Simulation summary

hcp Ag (P63/mmc) | r2SCAN | plasma energy 9.3 eV | root mean square Fermi speed 1.46 ×10⁶ m/s | coupling weighted logarithmic mean phonon energy 12 meV | coupling weighted root mean square phonon energy 13 meV | lambda times mean square phonon energy 27 meV² | phonon energy below which half of lambda lies 13 meV; vs expt.: Ag (Fm-3m): plasma energy = 8.81 eV
Sr2(SO3)(SO4) (Cm) | r2SCAN | highest phonon frequency 1181 cm-1 | highest longitudinal phonon frequency at gamma 1181 cm-1 | mean phonon frequency 435 cm-1 | Debye temperature of the mean phonon frequency 834 K | widest phonon gap 282 cm-1 | zero point energy 80.9 meV/atom